## GaTaO4 in F-43m
DFT (PBEsol) results
ΔEf: -2.36 eV atom⁻¹